Sc2GaAlO6 in P-6m2, No. 187, at 12 GPa by RPBE => orientationally averaged effective hole mass (harmonic average) 1.099 mₑ
Cd3SnS2Se2 in P3m1 by DFT (PBE) (remark: doubtful) => orientationally averaged effective hole mass (harmonic average) 1.401 mₑ